First-principles data

r2SCAN meta-GGA gives RhNi$_9$V$_2$ (P4/mmm, no. 123) a g(E$_F$) of 0.65 per eV per atom.
r2SCAN meta-GGA gives RhCaAs (P2$_1$3, no. 198) a g(E$_F$) of 0.23 per eV per atom.
r2SCAN meta-GGA predicts that AlCu$_2$YGe (I4mm, no. 107) has a g(E$_F$) of 0.30 per eV per atom.
r2SCAN+rVV10 gives Cr$_2$AlTl$_2$Te$_6$ (C2/m, no. 12) a g(E$_F$) of 0.32 per eV per atom.
r2SCAN meta-GGA predicts that ZnCo$_4$Hf$_3$ (R$\bar{3}$m, no. 166) has a g(E$_F$) of 0.33 per eV per atom.
r2SCAN meta-GGA predicts that Mn2FeRuN4 (P1) has a g(E$_F$) of 0.45 per eV per atom.
r2SCAN meta-GGA gives AlPt$_3$Ca$_3$ (Cmcm, no. 63) a g(E$_F$) of 0.39 per eV per atom.
r2SCAN+rVV10 predicts that CaYAuTe3 (C2/m) has a g(E$_F$) of 0.020 per eV per atom.
r2SCAN meta-GGA gives UCoTlS$_3$ (Cmcm, no. 63) a g(E$_F$) of 0.26 per eV per atom.
r2SCAN meta-GGA gives Au8Ga (Immm) a g(E$_F$) of 0.29 per eV per atom.
r2SCAN meta-GGA gives MgPd4Pt2 (C2/m) a g(E$_F$) of 1.07 per eV per atom.
r2SCAN meta-GGA predicts that GaNi$_{14}$Hf (P4/mmm, no. 123) has a g(E$_F$) of 1.08 per eV per atom.